Simulation summary

crystal  space group  system  theory  result  lab value
Ca2Ir2Si  Immm  -  r²SCAN  crystallographic density D_x 8.26 g/cm3; formation energy ΔE_cp relative to the most competing phases 63 meV atom⁻¹; cohesive energy (E_coh) 5.36 eV atom⁻¹; density of states at the Fermi level 0.50 per eV per atom  -
D019 Fe3Ga  P6_3/mmc  -  r²SCAN  crystallographic density D_x 8.07 g/cm3; cohesive energy (E_coh) 4.30 eV atom⁻¹; density of states at the Fermi level 0.492 per eV per atom  -
Fe2Co5Ir  I4/mmm  -  r²SCAN  crystallographic density D_x 10.48 g/cm3; formation energy ΔE_cp relative to the most competing phases 34 meV atom⁻¹; cohesive energy (E_coh) 5.09 eV atom⁻¹; density of states at the Fermi level 0.77 per eV per atom  -
TaNiB  Cmcm  -  r2SCAN+rVV10  crystallographic density D_x 12.71 g/cm3; cohesive energy (E_coh) 7.17 eV atom⁻¹; density of states at the Fermi level 0.33 per eV per atom  -
BaLaTiMoO6  C2/m  -  r²SCAN  crystallographic density D_x 6.64 g/cm3; cohesive energy (E_coh) 6.46 eV atom⁻¹  -
YMoN2I2  P21/m  -  r2SCAN+D4  crystallographic density D_x 5.16 g/cm3; formation energy ΔE_cp relative to the most competing phases 168 meV atom⁻¹  -
CoFe2Se4  I-4  -  r2SCAN+rVV10  crystallographic density D_x 5.10 g/cm3; formation energy ΔE_cp relative to the most competing phases 90 meV atom⁻¹; cohesive energy (E_coh) 3.95 eV atom⁻¹  -
CrPt4AuZn4  P4mm  -  GGA-PBE  crystallographic density D_x 14.39 g/cm3; formation energy ΔE_cp relative to the most competing phases 21 meV atom⁻¹; cohesive energy (E_coh) 3.81 eV atom⁻¹; density of states at the Fermi level 0.35 per eV per atom  -
Hg2HfF6  C2/c  -  r2SCAN+rVV10  crystallographic density D_x 8.22 g/cm3; formation energy ΔE_cp relative to the most competing phases 35 meV atom⁻¹; cohesive energy (E_coh) 4.36 eV atom⁻¹  -
HgPdF6  R-3  -  r2SCAN+rVV10  crystallographic density D_x 6.54 g/cm3; formation energy ΔE_cp relative to the most competing phases -40 meV atom⁻¹; cohesive energy (E_coh) 2.88 eV atom⁻¹  -
Tl3CrO4  Fmm2  -  r2SCAN+U  crystallographic density D_x 8.06 g/cm3; formation energy ΔE_cp relative to the most competing phases 75 meV atom⁻¹; density of states at the Fermi level 0.06 per eV per atom  -
monoclinic Cu2SiS3  Cc  -  r2SCAN+rVV10  crystallographic density D_x 4.04 g/cm3; formation energy ΔE_cp relative to the most competing phases 3 meV atom⁻¹; cohesive energy (E_coh) 4.27 eV atom⁻¹  density = 3.63 g/cm³ (low-temperature)
CsK2P  P63mc  -  r2SCAN+rVV10  crystallographic density D_x 2.67 g/cm3; formation energy ΔE_cp relative to the most competing phases 21 meV atom⁻¹; cohesive energy (E_coh) 1.88 eV atom⁻¹  -
Y6FeSb2  P-62m  -  r²SCAN  crystallographic density D_x 5.58 g/cm3; formation energy ΔE_cp relative to the most competing phases 18 meV atom⁻¹; density of states at the Fermi level 0.63 per eV per atom  -
antifluorite Li2Se  -  -  r²SCAN  crystallographic density D_x 2.88 g/cm3; formation energy ΔE_cp relative to the most competing phases -338 meV atom⁻¹; cohesive energy (E_coh) 3.32 eV atom⁻¹  density = 2.91 g/cm³, cohesive energy = 3.34 eV per atom (heats of formation)
ScPd6Al  Fm-3m  -  r²SCAN  crystallographic density D_x 9.78 g/cm3; cohesive energy (E_coh) 4.75 eV atom⁻¹; density of states at the Fermi level 0.61 per eV per atom  -
AgTiO3  Im-3  -  r²SCAN  crystallographic density D_x 6.25 g/cm3; formation energy ΔE_cp relative to the most competing phases 62 meV atom⁻¹; cohesive energy (E_coh) 5.21 eV atom⁻¹; density of states at the Fermi level 0.44 per eV per atom  -
CuZnMn3O8  Cm  -  GGA-PBE  crystallographic density D_x 5.17 g/cm3; formation energy ΔE_cp relative to the most competing phases 7 meV atom⁻¹; cohesive energy (E_coh) 4.65 eV atom⁻¹  -
Zn4FeScO7  R3m  -  r2SCAN+U  crystallographic density D_x 5.21 g/cm3; formation energy ΔE_cp relative to the most competing phases 29 meV atom⁻¹  -
Mo3S4  P-1  -  r²SCAN  crystallographic density D_x 6.08 g/cm3; cohesive energy (E_coh) 4.85 eV atom⁻¹; density of states at the Fermi level 0.30 per eV per atom  Mo3S4 (R-3): density = 5.2 g/cm³ (X-ray density from lattice parameters)
Cu2SiO4  I4_1/amd  -  r²SCAN  crystallographic density D_x 4.94 g/cm3; formation energy ΔE_cp relative to the most competing phases 70 meV atom⁻¹; cohesive energy (E_coh) 5.06 eV atom⁻¹  -
Ba3Pd8Ge8  C2  NSP calculation  r²SCAN  crystallographic density D_x 8.20 g/cm3; cohesive energy (E_coh) 4.20 eV atom⁻¹; density of states at the Fermi level 0.418 per eV per atom  -
CsPdF5  P2_1  -  r2SCAN+rVV10  crystallographic density D_x 4.73 g/cm3; formation energy ΔE_cp relative to the most competing phases -26 meV atom⁻¹; cohesive energy (E_coh) 3.44 eV atom⁻¹  -
Rh6BeP4  P-43m  -  r²SCAN  crystallographic density D_x 7.80 g/cm3; cohesive energy (E_coh) 5.19 eV atom⁻¹; density of states at the Fermi level 0.40 per eV per atom  -
K4MgP2  R-3m  -  r²SCAN  crystallographic density D_x 1.58 g/cm3; formation energy ΔE_cp relative to the most competing phases 78 meV atom⁻¹; cohesive energy (E_coh) 2.18 eV atom⁻¹  -
Sn(IO3)4  P-1  -  r2SCAN+rVV10  crystallographic density D_x 5.21 g/cm3; formation energy ΔE_cp relative to the most competing phases 4 meV atom⁻¹; cohesive energy (E_coh) 3.14 eV atom⁻¹  -
LiCo2F6  P1  -  r2SCAN+U  crystallographic density D_x 3.89 g/cm3  -
Ag4Hf3O8  R-3m  -  GGA-PBE  crystallographic density D_x 7.82 g/cm3; formation energy ΔE_cp relative to the most competing phases 120 meV atom⁻¹; cohesive energy (E_coh) 5.61 eV atom⁻¹  -
MnSbF8  C2  -  r2SCAN+U  crystallographic density D_x 4.13 g/cm3; formation energy ΔE_cp relative to the most competing phases 41 meV atom⁻¹  -
RbCuTe  P63/mmc  -  GGA-PBE  crystallographic density D_x 4.79 g/cm3; cohesive energy (E_coh) 2.81 eV atom⁻¹  -
Li2PdGe  F-43m  -  r²SCAN  crystallographic density D_x 5.86 g/cm3; cohesive energy (E_coh) 3.33 eV atom⁻¹; density of states at the Fermi level 0.33 per eV per atom  -
Ba2HoAuO6  Fm-3m  -  GGA-PBE  crystallographic density D_x 8.11 g/cm3; formation energy ΔE_cp relative to the most competing phases 11 meV atom⁻¹  -